Simulation summary

compound & space group & system & functional & result & experiment \\
\hline
Be$_3$Te$_8$SeO$_{16}$F$_{12}$ & P1 & - & HSE06+D3 & computed least direct gap 4.31 eV; density 4.69 g/cm³; energy above competing phases 67 meV/atom & - \\
Ni$_3$Co$_3$C & P-3m1 & (0001)-oriented surface & r²SCAN & surface energy 0.1 J/m2 & - \\
SnS2 & P63/mmc & (0001) surface & r²SCAN+rVV10 & ionization energy 6.7 eV & SnS2 (P-3m1): ionisation energy = 6.44 eV (single crystal, 300 K, slight surface contamination, possible band bending, XPS) \\
Zr$_2$MnO$_5$ & Cmcm & - & r²SCAN+U & volume 14 Å³/atom & - \\